First-principles data

| formula | symmetry | functional | result |
|---|---|---|---|
| Sc₂RhIrIn₄ intermetallic | #38 | r2SCAN meta-GGA | ρλ along the worst axis 17.3 ×10⁻¹⁶ Ω m² |
| C28H28MnN6O12 | P-1 | r²SCAN+rVV10 | effective mass of electrons at an angle of 19° to the normal of the ab plane 3.6 mₑ; electron effective mass at 17° from the a axis 8.5 mₑ |
| TiTa2W3 | P4/mmm | r2SCAN meta-GGA | atomic volume 16.5 Å^3/atom |
| YP5O14 | Pnma | r2SCAN meta-GGA | elastic stiffness constant C44 26.5 GPa; elastic stiffness constant C55 32.5 GPa; elastic stiffness constant C66 52.4 GPa |